cubic CuAlCr4Te8 [F-43m] was studied in r2SCAN+rVV10, where its average Bader volume of Cu equals 17.4 Å^3, its average Bader volume of Al equals 8.7 Å^3, its average Bader volume of Cr equals 12.2 Å^3 and its average Bader volume of Te equals 35.8 Å^3.
Within r2SCAN meta-GGA, rhombohedral ScZr3Ru4 [R-3m] is found to have an average Bader volume of Sc of 10.0 Å^3, an average Bader volume of Zr of 13.0 Å^3 and an average Bader volume of Ru of 21.9 Å^3.
Sr2CuGe2Si [Fmmm] was studied in r2SCAN meta-GGA, where its average Bader volume of Sr equals 19.7 Å^3, its average Bader volume of Cu equals 20.4 Å^3, its average Bader volume of Ge equals 27.6 Å^3 and its average Bader volume of Si equals 25.8 Å^3.
Within r2SCAN meta-GGA, tetragonal V4WCr5 [P4/mmm] is found to have an average Bader volume of V of 11.4 Å^3, an average Bader volume of W of 16.8 Å^3 and an average Bader volume of Cr of 13.2 Å^3.
Within r2SCAN+rVV10, K5InBr6 [C2/m] is found to have an average Bader volume of K of 21.9 Å^3, an average Bader volume of In of 32.4 Å^3 and an average Bader volume of Br of 46.5 Å^3.
HfZrRh2Sb2 [Pm] was studied in r2SCAN meta-GGA, where its average Bader volume of Hf equals 14.8 Å^3, its average Bader volume of Zr equals 14.8 Å^3, its average Bader volume of Rh equals 21.7 Å^3 and its average Bader volume of Sb equals 25.5 Å^3.
Ti4WIr [P-3m1] was studied in r2SCAN meta-GGA, where its average Bader volume of Ti equals 10.9 Å^3, its average Bader volume of W equals 23.7 Å^3 and its average Bader volume of Ir equals 26.9 Å^3.
cubic Sr3CaNi [Pm-3m] was studied in r2SCAN meta-GGA, where its average Bader volume of Sr equals 29.2 Å^3, its average Bader volume of Ca equals 72.0 Å^3 and its average Bader volume of Ni equals 49.3 Å^3.
NiAs-type IrSn [P63/mmc] was studied in r2SCAN meta-GGA, where its average Bader volume of Ir equals 21.7 Å^3 and its average Bader volume of Sn equals 17.2 Å^3.
monoclinic Hf6CO [C2/m] was studied in r2SCAN meta-GGA, where its average Bader volume of Hf equals 19.4 Å^3, its average Bader volume of C equals 14.8 Å^3 and its average Bader volume of O equals 10.2 Å^3.
Ti10Ga6N [P-31m] was studied in r2SCAN meta-GGA, where its average Bader volume of Ti equals 11.7 Å^3, its average Bader volume of Ga equals 22.1 Å^3 and its average Bader volume of N equals 12.2 Å^3.
tetragonal Sc4Ru3Ir [I4/mmm] was studied in r2SCAN meta-GGA, where its average Bader volume of Sc equals 9.8 Å^3, its average Bader volume of Ru equals 22.1 Å^3 and its average Bader volume of Ir equals 24.8 Å^3.
Within r2SCAN+rVV10, triclinic C12H4N2S2 [P-1] is found to have an average Bader volume of C of 10.2 Å^3, an average Bader volume of H of 6.5 Å^3, an average Bader volume of N of 22.3 Å^3 and an average Bader volume of S of 22.7 Å^3.
tetragonal Y5In2Ge [I4/mcm] was studied in r2SCAN meta-GGA, where its average Bader volume of Y equals 20.4 Å^3, its average Bader volume of In equals 37.8 Å^3 and its average Bader volume of Ge equals 41.6 Å^3.
Within r2SCAN meta-GGA, Rb2PbCr2O8 [R-3m] is found to have an average Bader volume of Rb of 23.1 Å^3, an average Bader volume of Pb of 21.2 Å^3, an average Bader volume of Cr of 7.1 Å^3 and an average Bader volume of O of 15.9 Å^3.
orthorhombic ZrCoZn4 [Pmma] was studied in r2SCAN meta-GGA, where its average Bader volume of Zr equals 15.4 Å^3, its average Bader volume of Co equals 14.2 Å^3 and its average Bader volume of Zn equals 14.9 Å^3.